[r²SCAN] Mg2ZnAs2 (Ibam): largest As–ligand distance in the first coordination shell = 2.953 Å
[r²SCAN] Pd₂As (Cmc2₁, No. 36), -1.2% biaxial strain in the (001) plane: largest As–ligand distance in the first coordination shell = 2.846 Å, perpendicular strain ε_⊥ along the (001) normal = 1.209 %
[r²SCAN] cherepanovite (RhAs): largest As–ligand distance in the first coordination shell = 2.629 Å
[r²SCAN] Ga₃AlN₂As₂ (Pm, No. 6), -2% biaxial strain in the (001) plane: largest As–ligand distance in the first coordination shell = 2.450 Å, perpendicular strain ε_⊥ along the (001) normal = 1.182 %
[r²SCAN] Sr2Ni2As2N (C2/m), -1% uniaxial strain along [001]: largest As–ligand distance in the first coordination shell = 2.374 Å, mean strain normal to the load axis = 0.216 %
[HSE06+D3] TeAsI (P21/m), +1.2% biaxial strain in the (100) plane: largest As–ligand distance in the first coordination shell = 3.221 Å, perpendicular strain ε_⊥ along the (100) normal = -1.343 %
[r²SCAN] In5GaAs3Sb3 (Pmm2), -0.75% biaxial strain in the (100) plane: largest As–ligand distance in the first coordination shell = 2.670 Å, perpendicular strain ε_⊥ along the (100) normal = 0.567 %
[r²SCAN] In₃AlN₃As (Pm, No. 6), +2.4% biaxial strain in the (100) plane: largest As–ligand distance in the first coordination shell = 2.598 Å, perpendicular strain ε_⊥ along the (100) normal = -1.516 %
[HSE06] Fe₃As₂O₈ (P-1, No. 2): largest As–ligand distance in the first coordination shell = 1.701 Å
[r²SCAN] AlAsS₂ (P2/c, No. 13), at 3 GPa: largest As–ligand distance in the first coordination shell = 2.497 Å, volume change = -3.521 %
[HSE06] Al5As3Se3 (Pmm2): largest As–ligand distance in the first coordination shell = 2.467 Å
[r²SCAN] CrAs₂ (Pnn2, No. 34), at 2.5 GPa: largest As–ligand distance in the first coordination shell = 2.522 Å, volume change = -2.483 %